Computed values

Q: What does RPBE ΔSCF on r²SCAN+rVV10 geometries give for a surface Co atom (bonded to 7 Si, and to Br of the adsorbate; 0.5 Å below the adsorbate-free surface's top heavy atom) beside reacted HBr (split into Br (on Co and Si) and H (on Co)) on Si-terminated bare CoSi₂(111) surface (outermost trilayer Si-Co-Si) (0.91 nm⁻² coverage) (remark: its lab check passed, but had no case like this; its calibration, in a metal, may not carry over; other products may be lower)?
A: The binding energy Eb of the cobalt 2p3/2 level with respect to the Fermi energy after calibration to one experimental line is 778.27 eV.

Task: estimate the PBEsol ΔSCF on r²SCAN+rVV10 geometries result for a surface Co atom (bonded to 9 Co, and to 2 O of the adsorbate; 0.2 Å above the adsorbate-free surface's top heavy atom) beside reacted H2O2 (split into 2 × OH (on Co)) on Co(0001) (clean surface) (1.19 nm⁻² coverage) (remark: its calibration, in a metal, may not carry over; other products may be lower; about the mean of a spin-split line).
Answer: binding energy Eb of the cobalt 2p3/2 level with respect to the Fermi energy after calibration to one experimental line 778.18 eV

Task: estimate the HSE06 ΔSCF on r²SCAN+rVV10 geometries result for a Co atom (in a molecule with no bond to the surface; bonded to 7 C) of intact adsorbed CoCp(CO)2 on α-cristobalite SiO₂ (101) with silanol number αOH = 4.9 nm⁻² (single silanols) (0.61 nm⁻² coverage) (remark: its lab check passed, but had no case like this; its calibration, in a metal, may not carry over; less sure for a transition metal in a compound).
Answer: Co 2p3/2 binding energy (referenced to the vacuum level of the adsorbate-free surface, calibrated to one measured line) 786.86 eV

Task: estimate the r²SCAN ΔSCF on r²SCAN+rVV10 geometries result for a Co atom (bonded to 5 C and Co; one of 2 alike) of gaseous dicobalt hexacarbonyl tert-butylacetylene (CCTBA) (free molecule) (remark: its calibration, in a metal, may not carry over; less sure for a transition metal in a compound).
Answer: EB(Co 2p3/2) (E_vac = 0, calibrated to one experimental line) 786.85 eV

Task: estimate the PBEsol ΔSCF on r²SCAN+rVV10 geometries result for a Co atom (in C10H10Co2O4; bonded to 5 C and Co) of reacted dicobalt hexacarbonyl tert-butylacetylene (split into C10H10Co2O4 (on Ir), CO (on Ir and O) and CO2 (with O from the slab, with no bond to the surface)) on Ir(111), with a quarter layer of O in fcc hollows (2×2) (coverage 0.98 per nm²) (remark: its lab check passed, but had no case like this; its calibration, in a metal, may not carry over; other products may be lower; less sure for a transition metal in a compound).
Answer: binding energy Eb of the cobalt 2p3/2 level with respect to the Fermi energy after calibration to one experimental line 779.05 eV

Q: What does RPBE ΔSCF on r²SCAN+rVV10 geometries give for a Co atom (in C2CoNO3; bonded to N and 2 C, and to 3 Rh of the surface) of reacted Co(CO)3(NO) (split into C2CoNO3 (on Rh) and CO (on Rh)) on Rh(111) (clean surface) (1.01 nm⁻² coverage) (remark: its lab check passed, but had no case like this; its calibration, in a metal, may not carry over; other products may be lower; less sure for a transition metal in a compound)?
A: The binding energy Eb of the cobalt 2p3/2 level with respect to the Fermi energy after calibration to one experimental line is 779.08 eV.

Q: What does r²SCAN ΔSCF on r²SCAN+rVV10 geometries give for a Co atom (in C5H5Co; bonded to 5 C, and to 2 Si and 2 Ti of the surface) of reacted CoCp(CO)2 (split into C5H5Co (on Si and Ti), CO (on Ti) and CO (on Si and Ti)) on bare (001) surface of C54-TiSi₂ (0.64 nm⁻² coverage) (remark: its lab check passed, but had no case like this; the thin slab distorts; the surface is metastable, as it has a lower form; its calibration, in a metal, may not carry over; other products may be lower; less sure for a transition metal in a compound)?
A: The binding energy Eb of the cobalt 2p3/2 level with respect to the Fermi energy after calibration to one experimental line is 778.55 eV.

Task: estimate the RPBE ΔSCF on r²SCAN+rVV10 geometries result for a Co atom (bonded to 3 C and N, and to Al of the surface) of intact adsorbed Co(CO)3(NO) on clean NiAl(110) (1.08 nm⁻² coverage) (remark: its lab check passed, but had no case like this; its calibration, in a metal, may not carry over; less sure for a transition metal in a compound).
Answer: binding energy Eb of the cobalt 2p3/2 level with respect to the Fermi energy after calibration to one experimental line 779.69 eV

Q: What does RPBE ΔSCF on r²SCAN+rVV10 geometries give for a Co atom (bonded to 4 C, and to N and Ti of the surface) of intact adsorbed CoCp(CO)2 on clean TiN(100) (0.86 nm⁻² coverage) (remark: its lab check passed, but had no case like this; partly dissociated, with a bond stretched by over 18%; its calibration, in a metal, may not carry over; less sure for a transition metal in a compound)?
A: The binding energy Eb of the cobalt 2p3/2 level with respect to the Fermi energy after calibration to one experimental line is 779.35 eV.